Calculated properties

optB88-vdW//rev-vdW-DF2 predicts that the reaction Ru(dmbd)(CO)3(g) + 6 AlH3(N(CH3)3)(g) → RuAl6(s) + 6 N(CH3)3(g) + 2 CH3CHCH2(g) + 3 CO(g) + 8 H2(g) (dmbd: 2,3-dimethylbutadiene) (remark: this method missed its lab check, putting depositions too far uphill) has a ΔE_elec of reaction of 1.65 eV, a Gibbs free energy change at 200 °C for gaseous reactants and products each at 1 bar of -6.22 eV, a Gibbs free energy change at 300 °C for gaseous reactants and products each at 1 bar of -7.76 eV and a Gibbs free energy change at 400 °C for gaseous reactants and products each at 1 bar of -9.31 eV. optB88-vdW//rev-vdW-DF2 predicts that the reaction Ta(N(CH3)2)5(g) + 2 SiH3N(CH3)2(g) → TaSi2(s) + 7 CH3NCH2(g) + 13/2 H2(g) (remark: this method missed its lab check, putting depositions too far uphill) has a ΔE_elec of reaction of 8.77 eV, a Gibbs free energy change at 200 °C for gaseous reactants and products each at 1 bar of 0.39 eV, a Gibbs free energy change at 300 °C for gaseous reactants and products each at 1 bar of -1.07 eV and a Gibbs free energy change at 400 °C for gaseous reactants and products each at 1 bar of -2.55 eV. rev-vdW-DF2 predicts that the reaction 2 MoF5(g) + 10/3 (CH3)3CNH2(g) → Mo2N(s) + 10/3 CH3C(CH2)CH3(g) + 7/6 N2(g) + 10 HF(g) (remark: this method missed its lab check, putting depositions too far uphill) has a ΔE_elec of reaction of 5.23 eV, a Gibbs free energy change at 200 °C for gaseous reactants and products each at 1 bar of -1.44 eV, a Gibbs free energy change at 300 °C for gaseous reactants and products each at 1 bar of -2.68 eV and a Gibbs free energy change at 400 °C for gaseous reactants and products each at 1 bar of -3.93 eV. optB88-vdW//rev-vdW-DF2 gives the reaction Ni(CH2CHCH2)2(g) + 3 Al(CH3)3(g) → NiAl(s) + 2 Al(CH2CHCH2)(CH3)2(g) + 5/4 C2H4(g) + 5/2 CH4(g) (remark: this method missed its lab check, putting depositions too far uphill) a ΔE_elec of reaction of -2.36 eV, a Gibbs free energy change at 200 °C for gaseous reactants and products each at 1 bar of -2.92 eV, a Gibbs free energy change at 300 °C for gaseous reactants and products each at 1 bar of -3.04 eV and a Gibbs free energy change at 400 °C for gaseous reactants and products each at 1 bar of -3.17 eV. r²SCAN+rVV10//rev-vdW-DF2 predicts that the reaction Mo(CO)6(g) + NH3(g) → MoN(s) + 6 CO(g) + 3/2 H2(g) (remark: this method missed its lab check, putting depositions too far uphill) has a ΔE_elec of reaction of 5.08 eV, a Gibbs free energy change at 200 °C for gaseous reactants and products each at 1 bar of 0.90 eV, a Gibbs free energy change at 300 °C for gaseous reactants and products each at 1 bar of 0.16 eV and a Gibbs free energy change at 400 °C for gaseous reactants and products each at 1 bar of -0.57 eV. optB88-vdW//rev-vdW-DF2 predicts that the reaction 5 Ti(N(CH3)2)4(g) + 12 SiHCl3(g) → Ti5Si3(s) + 9 SiCl4(g) + 20 CH3NCH2(g) + 16 H2(g) (remark: this method missed its lab check, putting depositions too far uphill) has a ΔE_elec of reaction of 28.03 eV, a Gibbs free energy change at 200 °C for gaseous reactants and products each at 1 bar of 6.90 eV, a Gibbs free energy change at 300 °C for gaseous reactants and products each at 1 bar of 3.24 eV and a Gibbs free energy change at 400 °C for gaseous reactants and products each at 1 bar of -0.44 eV. r²SCAN+rVV10//rev-vdW-DF2 predicts that the reaction 5/2 Al(C2H5)3(g) + 1/2 [RuF5]2(g) → Ru(s) + 5/2 Al(C2H5)2F(g) + 5/2 C2H4(g) + 5/2 HF(g) (remark: this method missed its lab check, putting depositions too far uphill) has a ΔE_elec of reaction of -4.07 eV, a Gibbs free energy change at 200 °C for gaseous reactants and products each at 1 bar of -7.41 eV, a Gibbs free energy change at 300 °C for gaseous reactants and products each at 1 bar of -8.07 eV and a Gibbs free energy change at 400 °C for gaseous reactants and products each at 1 bar of -8.71 eV. r²SCAN+rVV10//rev-vdW-DF2 gives the reaction Co(Me-amd)2(g) + 3/2 chd(g) → Co(s) + 13/2 C2H4(g) + 4 HCN(g) (Me-amd: N,N'-dimethylacetamidinate, chd: 1,3-cyclohexadiene) (remark: this method missed its lab check, putting depositions too far uphill) a ΔE_elec of reaction of 8.41 eV, a Gibbs free energy change at 200 °C for gaseous reactants and products each at 1 bar of 1.64 eV, a Gibbs free energy change at 300 °C for gaseous reactants and products each at 1 bar of 0.39 eV and a Gibbs free energy change at 400 °C for gaseous reactants and products each at 1 bar of -0.86 eV.